Calculated properties

| crystal | symmetry | system | theory | remark | result |
|---|---|---|---|---|---|
| MgO | Fm$\bar{3}$m, #225 | gallium atom occupying a magnesium lattice site complexed with hydrogen at an interstitial site (Ga$_\text{Mg}$–H$_\text{i}$), charge +1, spin 1/2, about C4v symmetry, nucleus: O with 1 Ga at 1.85 Å and 5 Mg at 2.11 to 2.17 Å, 3.55 Å from the atom with the most spin | DD-PBE0 on HSE06 geometries | this charge is never the stable one | ¹⁷O A$_{iso}$ -4.67 MHz; ¹⁷O anisotropic hfi parameter (A∥ − a)/2 -1.28 MHz; oxygen-17 quadrupole coupling constant (QCC) -2.91 MHz; atomic spin population (Voronoi partitioning) 0.004 electrons |
| TiO$_{2}$(101) (anatase, clean surface) | - | surface Ti atom (bonded to 5 O, and to Cl of the adsorbate; 0.8 Å below the adsorbate-free surface's top heavy atom; one of 3 alike) beside intact adsorbed HfCl4, adsorption density 0.86 nm⁻² | r2SCAN ΔSCF on r2SCAN+rVV10 geometries | its lab check passed, but had no case like this; its calibration, in a metal, may not carry over; less sure, as electrons probably drifted into a level that the hole pulls down; less sure for a transition metal in a compound | Ti 2p3/2 binding energy (referenced to the vacuum level of the adsorbate-free surface, calibrated to one measured line) 463.38 eV |
| dissociation of adsorbed Si$_{2}$Cl$_{6}$ into 2 SiCl$_{3}$* on Si-terminated CoSi$_{2}$(111) precovered with 1.8 PF$_{3}$ nm⁻² | - | A = 1.12 nm² | optB88-vdW//rev-vdW-DF2 | the same calculation in rev-vdW-DF2 missed its lab check on clean surfaces' barriers; a lower path, on which other bonds change too, may exist; only an estimate, as no saddle converged | transition-state energy relative to the adsorbed reactant 2.08 eV; apparent activation energy relative to the gas-phase reactant 1.25 eV |
| HfZrO$_{4}$ | Pc, #7 | aluminum atom occupying a hafnium lattice site complexed with an yttrium atom occupying a zirconium lattice site (Al$_\text{Hf}$–Y$_\text{Zr}$), polar orthorhombic phase, Hf and Zr in alternate (001) planes, charge -2, atom: Al with 6 O at 1.86 to 2.11 Å, part of the defect | HSE06 ΔSCF on r2SCAN geometries | such values missed their lab check, which had only other elements | Al 2p XPS chemical shift vs. Al on the Hf site (q = -1) -0.20 eV |
| zinc-blende ZnSe | F$\bar{4}$3m, #216 | aluminum atom occupying a zinc lattice site (Al$_\text{Zn}$), q = +1 | PBEsol (partly with r2SCAN force constants) + T-matrix | not checked against measurements; the defect's scattering is probably a little low; a charged defect's resonance can depend on the cell's size | lowest resonant phonon-scattering frequency, sharp or broad, from the scattering phase shifts 2.8 THz |
| amorphous In-Ga-Zn oxide (In:Ga:Zn = 1:4:1) | - | O atom (bonded to 3 Ga; 3.95 Å from the defect) at interstitial H (charge +1; as a hydroxyl; nearest metals Zn at 2.4 Å, Ga at 2.6 Å, In at 2.7 Å, Ga at 2.9 Å and Ga at 3.3 Å) | HSE06 on r2SCAN geometries | such values missed their lab check; a learned potential made the glass | ¹⁷O C_Q 6.66 MHz |
| hydrogen-terminated silicon (111) with one Si-H bond per top-layer atom | - | etch step (*Si)3SiBr + H2O(g) → (*Si)2SiBr(OH) + *SiH (H2O breaking the Si-Si back bond), in-plane cell area of 1.15 nm² | r2SCAN+rVV10 | - | length of the new silicon–oxygen bond in the reaction product 1.67 Å; length of the new silicon–hydrogen bond in the reaction product 1.51 Å |
| 4H-SiC:V (P63mc, [V] = 1.3×10²¹ cm⁻³, 2.78% of Si sites) | - | r2SCAN cell dimensions of the dopant-free crystal, periodic neutral dopants, k site 4-fold coordinated by C, local point group m, spin-orbit effects excluded | TASK on r2SCAN geometries | not checked against measurements; another form is close in energy, and other methods may prefer it | computed average energy above E$_{v}$ of the dopant-induced gap band in the minority-spin channel 2.89 eV; computed lower edge of the minority-spin impurity band in the gap relative to the VBM 2.78 eV; computed E$_{top}$ − E$_{VBM}$ of the minority-spin in-gap impurity band 2.97 eV; in-gap impurity band (IB) occupancy for minority spin 0.0 %; V character of the minority-spin in-gap impurity band 83 %; percentage of the dopant-induced minority-spin band in the gap residing on the atoms next to vanadium 2 % |